First-principles data

* bare Co(0001) surface, surface Co atom (bonded to 9 Co, and to W of the adsorbate; 0.2 Å below the adsorbate-free surface's top heavy atom) beside intact adsorbed WF6, coverage = 1.19/nm2: PBEsol ΔSCF on r²SCAN+rVV10 geometries (remark: its lab check passed, but had no case like this; partly dissociated, with a bond stretched by over 18%; about the mean of a spin-split line) core-level Co 2p3/2 binding-energy shift (relative to the substrate's own line) 0.03 eV